Computed values

r2SCAN meta-GGA predicts that Ge1 Ni3 Ta2 (P6_3/mmc, No. 194) has a density of states within about 0.4 eV of the Fermi energy of 1.168 states/eV per atom. PET-MAD-S 1.6 (machine-learned potential) gives FrAsSe3 (P21) an arithmetic mean of the Voigt and Reuss shear moduli of 6.60 GPa, a Hill-averaged Young's modulus of 17.32 GPa, a Poisson's ratio (Voigt–Reuss–Hill average) of 0.312, a polycrystalline longitudinal sound velocity of 2.205 km s⁻¹, a S-wave velocity of the polycrystalline material of 1.153 km s⁻¹ and an elastic-constant Debye temperature TD of 116.6 K. EV93 gives a (11-20)-oriented surface of Al2 As1 In2 Sb3 (P3m1, No. 156) (film thickness 8.8 Å) a calculated band gap Eg of 1.34 eV. v2-sregTM gives ordered Sr0.5Ca0.5Ga2 (F-43m, No. 216) a density of states within about 0.4 eV of the Fermi energy of 0.459 states/eV per atom.